First-principles data

Task: estimate the rev-vdW-DF2 result for solid Hf(C16H20)(BH4)2 (C16H20 has SMILES CC(C)(c1ccc[cH-]1)C(C)(C)c1ccc[cH-]1) (molecular crystal, space group P-1, 2 formula units per primitive cell, hypothetical packing copied from the Zr analogue) (remark: this method missed its lab check on differences between like compounds; this functional's sublimation energies depend on the pseudopotentials).
Answer: static-lattice sublimation energy 135.4 kJ mol⁻¹, sublimation enthalpy at 298 K, estimated as the static lattice energy magnitude minus 2RT 130.4 kJ mol⁻¹, rigid-molecule static sublimation energy (in-crystal molecular geometry) 138.1 kJ mol⁻¹ and molecular relaxation energy (gas-phase minimum minus isolated molecule at its crystal geometry) -2.7 kJ mol⁻¹